Calculated properties

gas-phase reaction TiBr₃I + HI → TiBr₂I₂ + HBr by ωB97M-V//ωB97X-D3(BJ) (remark: this method missed its lab check on transition metals' reaction enthalpies) → ΔH of reaction at 298 K 13.2 kJ/mol, ΔrG(100 °C, 1 bar) 12.7 kJ/mol, ΔrG(200 °C, 1 bar) 12.8 kJ/mol, ΔrG(300 °C, 1 bar) 12.8 kJ/mol, ΔrG(400 °C, 1 bar) 12.9 kJ/mol